DFT results

Compound	Symmetry	Method	Result
monoclinic Na₃Y₂MnS₆	C2/m, No. 12	r²SCAN	mean Bader charge (Na) 0.86 e; mean Bader charge (Y) 2.03 e; mean Bader charge (Mn) 1.38 e; mean Bader charge (S) -1.34 e
tetragonal Ag₂MnI₄	P4̄2m, No. 111	HSE06	calculated least direct gap 3.36 eV; calculated band gap with spin-orbit coupling 3.12 eV
tetragonal LaRhIrSnP	P4/nmm, No. 129	r²SCAN	mean interband ε2 from 800 to 2500 nm 24
tetragonal Pd₉Cu₂Ag	P4/mmm, No. 123	r²SCAN	hydrostatic bulk modulus 171 GPa